Simulation summary

crystal, space group, functional, nearest-neighbour bond length d(P–Se) [Å], nearest-neighbour bond length d(Mn–Se) [Å]
MnPSe3, C2/m, r2SCAN+rVV10, 2.19, 2.71